First-principles data

Pd3CuSn4 (space group P-3m1), (10-10) surface, 10.7 Å film / MACE-MPA-0 (machine-learned potential) / surface energy per unit area 0.73 J/m²